Calculated properties

InGa2Al2As5 [Cm], +1% biaxial strain in the (001) plane / r2SCAN / hole effective mass m_h* harmonically averaged over directions 0.174 mₑ / ΔE vs. the undeformed cell 1.844 meV per atom / ⟨σ_∥⟩ (tension positive) 1.264 GPa
ilmenite-type magnesium metagermanate, +0.75% uniaxial strain along [11-20] / LDA (remark: doubtful) / hole effective mass m_h* harmonically averaged over directions 1.964 mₑ
rhombohedral lithium niobate [R3c, No. 161] / PBEsol / hole effective mass m_h* harmonically averaged over directions 1.887 mₑ
rhombohedral BiAg₆SbSe₆ [R3, No. 146], +4.5% shear strain between [11-20] and [1-100] / TPSS / hole effective mass m_h* harmonically averaged over directions 0.617 mₑ
cubic double perovskite Pb₂ScSbO₆ / PBE (remark: doubtful) / hole effective mass m_h* harmonically averaged over directions 0.869 mₑ
SnSSe, nanosheet, +6% biaxial strain in its plane / r2SCAN+D3(BJ) / hole effective mass m_h* harmonically averaged over directions 1.782 mₑ / ΔE vs. the undeformed cell 70.96 meV per atom / mean in-plane 2D stress (positive = tensile) 4.194 N/m
tetragonal LaTaO₄ (lanthanum tantalate) [P4/mmm, No. 123], on the lattice of LuTaO4 / rSCAN / hole effective mass m_h* harmonically averaged over directions 1.066 mₑ
tetragonal barium titanate, +0.5% uniaxial strain along [001] / vdW-DF-cx (remark: doubtful) / hole effective mass m_h* harmonically averaged over directions 1.162 mₑ
SiS2-type beryllium bromide / r2SCAN+D3(BJ) / hole effective mass m_h* harmonically averaged over directions 2.493 mₑ
monoclinic ordered Hf₀.₅Zr₀.₅O₂ [Pc, No. 7], +0.5% biaxial strain in the (001) plane / PBEsol / hole effective mass m_h* harmonically averaged over directions 1.764 mₑ / ΔE vs. the undeformed cell 0.626 meV per atom / ⟨σ_∥⟩ (tension positive) 2.150 GPa
rhombohedral LuY₃O₆ [R3, No. 146] / PBEsol (remark: doubtful) / hole effective mass m_h* harmonically averaged over directions 2.005 mₑ
monoclinic ordered Sn₀.₅Ge₀.₅O [Cm, No. 8] / rev-vdW-DF2 / hole effective mass m_h* harmonically averaged over directions 1.084 mₑ
trigonal TiMg₄SiO₈ [P3m1, No. 156] / r2SCAN / hole effective mass m_h* harmonically averaged over directions 2.991 mₑ
orthorhombic SnSi₅ [Imm2, No. 44] / revTPSS (remark: doubtful: the gap is so narrow that the bands may be inverted) / hole effective mass m_h* harmonically averaged over directions 0.199 mₑ
trigonal Al₂LuYO₆ [P-3m1, No. 164] / revPBE / hole effective mass m_h* harmonically averaged over directions 1.284 mₑ
CsLiSnN2 [P-4m2] / PBEsol (remark: doubtful) / hole effective mass m_h* harmonically averaged over directions 1.577 mₑ
trigonal ordered Cd₀.₈₇₅Zn₀.₁₂₅Se [P3m1, No. 156] / PBE+D3(BJ) / hole effective mass m_h* harmonically averaged over directions 0.196 mₑ
Li2N2S3O3 [C2], +2% uniaxial strain along [100], other dimensions held / r2SCAN (remark: doubtful) / hole effective mass m_h* harmonically averaged over directions 2.086 mₑ
tetragonal Ti₂HfSr₃O₉ [P4/mmm, No. 123], at 7.5 GPa / PBEsol (remark: doubtful) / hole effective mass m_h* harmonically averaged over directions 1.196 mₑ
trigonal ordered In₀.₁₂₅Al₀.₈₇₅N [P3m1, No. 156] / LAK / hole effective mass m_h* harmonically averaged over directions 0.878 mₑ
monoclinic ScLuSi₂O₇ [C2, No. 5] / PBE / hole effective mass m_h* harmonically averaged over directions 2.874 mₑ
orthorhombic Pt₃Cs₂S₂Se₂ [Fmm2, No. 42] / LDA / hole effective mass m_h* harmonically averaged over directions 1.094 mₑ
hexagonal TiO₂ (titanium dioxide) [P6₂22, No. 180] / WC (remark: doubtful) / hole effective mass m_h* harmonically averaged over directions 1.704 mₑ [lab value: TiO2 (anatase, I41/amd): hole mass = 0.8 m_e (298 K)]
Sb2Se2Te, sheet, +2.25% uniaxial strain in its plane, at right angles to a shortest lattice vector / r2SCAN / hole effective mass m_h* harmonically averaged over directions 0.674 mₑ / ΔE vs. the undeformed cell 2.808 meV per atom / uniaxial stress as force per unit width (positive for tension) 1.374 N/m